Computed values

compound	system	method	remark	phonon thermal conductivity at room temperature and a defect density of 1 × 10¹⁷ cm⁻³ [W m⁻¹ K⁻¹]	lattice thermal conductivity κL (300 K, 1e18 defects/cm³) [W m⁻¹ K⁻¹]	κph (T = 300 K, n_def = 1 × 10¹⁹ cm⁻³) [W m⁻¹ K⁻¹]	phonon thermal conductivity at room temperature and a defect density of 1 × 10²⁰ cm⁻³ [W m⁻¹ K⁻¹]	κL at room temperature with 1 × 10²¹ defects/cm³ [W m⁻¹ K⁻¹]
GaSb (gallium antimonide)	Si incorporated on the Ga sublattice (Si_Ga), charge state +1, free-carrier scattering neglected	r2SCAN + T-matrix and Boltzmann transport	this method missed its lab check on dopants that give free carriers; the defect's scattering is probably a little low	36.2	36.2	35.5	31.0	18.6